{"compound": "RbAuI3", "space_group": "C2/m, monoclinic", "method": "r²SCAN+rVV10", "shear modulus [GPa]": 5, "Young's modulus [GPa]": 14}